crystal  space group  system  theory  work function Φ [eV]
Zr2Ta3Ge4 (zirconium tantalum germanide)  P2_1/c, no. 14  (0 1 0) facet, 13.9 Å thin film  GGA-PBEsol  3.71
V-Ir compound VIr2  I4_1/amd, no. 141  (0 0 1) facet, 11.5 Å thin film  GGA-PBEsol  5.18
ZrTa5C6 (zirconium tantalum carbide)  Cmmm, no. 65  (0 1 0) facet, 13.4 Å thin film  GGA-PBEsol  3.76
NpSe3 (neptunium selenide)  P2_1/m, no. 11  sheet, 2L  rVV10+SOC  5.38
Hf2ZrNbN4 (hafnium zirconium niobium nitride)  I-4m2, no. 119  (1 0 0) facet, 6.7 Å thin film  HSEsol  2.15
(1 0 0)-oriented NbSiC2 surface  Pmn2_1, no. 31  4.8 Å thin film  r²SCAN  4.34
Pd2NiTe2  Ibam  (010) surface, 22.5 Å film  HSE  4.71
Ta2Al  -  (101) film, about 10 Å thick, with Co for the outermost Al  r²SCAN  4.26
NbRuP  Pnma  (001) surface, 14.3 Å film  BEEF-vdW  4.20
Nb2RuSi2 (niobium ruthenium silicide)  P4/mbm, no. 127  (1 0 0) facet, 6.1 Å thin film  r²SCAN  4.41
Ba2NF  R-3m  (10-10) surface, 8.0 Å film  r2SCAN+D3(BJ)  1.76
CoOsF6 (cobalt osmium fluoride)  R-3, no. 148  (11-20) facet, 7.8 Å thin film  GGA-PBEsol  6.68